Calculated properties

- hydroxylated wurtzite ZnO(0001) with a bridging OH density of 5.6 × 10¹⁴ cm⁻², surface Zn atom (bonded to 4 O; 1.3 Å below the adsorbate-free surface's top heavy atom; one of 2 alike) beside the adsorbed product of the step O-H* + Ti(OiPr)4 → O-Ti(OiPr)3* + iPrOH, adsorbed at an areal density of 0.92/nm²: HSE06 ΔSCF on r2SCAN+rVV10 geometries (remark: its lab check passed, but had no case like this; the slab has an unscreened polarization field; the slab's own field lowers the top's lines by roughly 0.2 eV against the substrate's; the product may have lower forms) E_B(Zn 2p3/2) − E_B(substrate Zn 2p3/2) 0.66 eV